Calculated properties

Sn3SiSe8 (P-3m1), -1.5% biaxial strain in the (0001) plane / HSE06@PBE (remark: doubtful: the step to a band edge, which was taken from another method's bands, may not hold here) / calculated E_g 0.84 eV
ordered CdS0.2Se0.8 (R3m), biaxially strained by +2% in the (001) plane / HSE06 / calculated E_g 1.53 eV
ScAlN2 (Pna21) / HSE06 / calculated E_g 3.80 eV
CrTaS4 (P-6m2), +4.5% (0001) biaxial strain, out-of-plane dimension fixed / r²SCAN / calculated E_g 0.00 eV